DFT results

crystal & space group & method & remark & electron effective mass [m_e] \\
\hline
Ba$_{2}$CaCl$_{6}$ & P-62m, no. 189 & GGA-PBEsol & - & 0.57 \\
HfS$_{3}$SeSn & Pm, no. 6 & r2SCAN+D3(BJ) & doubtful: the gap is so narrow that the bands may be inverted & 0.39 \\
HgZn4S3Te2 & Imm2 & r²SCAN & - & 0.12 \\
Sn2PbSiO8 & C2/m & GGA-PBEsol & - & 0.18 \\
AgAl$_{3}$P$_{2}$Te$_{2}$ & P-4m2, no. 115 & r²SCAN & - & 0.41 \\
ordered SiS$_{0.5}$Te$_{1.5}$ & Cm, no. 8 & vdW-DF2 & - & 0.60 \\
BrCa$_{2}$H$_{2}$I & P4mm, no. 99 & GGA-PBEsol & - & 0.58 \\
NaSTl & P3m1, no. 156 & r²SCAN & doubtful & 0.25 \\
Mg$_{2}$O$_{7}$Ta$_{2}$ & Fd-3m, no. 227 & DFT-LDA & - & 0.45 \\
BeZn3S4 & P-43m & PBEsol+D3(BJ) & - & 0.26 \\
BCuSSe & Cc, no. 9 & PBEsol+U & - & 0.41 \\
HfPt2Se6 & R-3 & HSE06+D3(BJ) & - & 0.52 \\
Li$_{4}$N$_{6}$PbSnSr$_{3}$ & Cm, no. 8 & MS0 & doubtful: the cell isn't fully relaxed & 0.28 \\
MgAg2SiSe4 & I-4 & AK13 & - & 0.30 \\
B$_{2}$Ga$_{3}$P$_{5}$ & Imm2, no. 44 & DFT-LDA & - & 0.34 \\
CdMg$_{2}$Te$_{4}$Zn & P-4m2, no. 115 & r²SCAN & - & 0.16 \\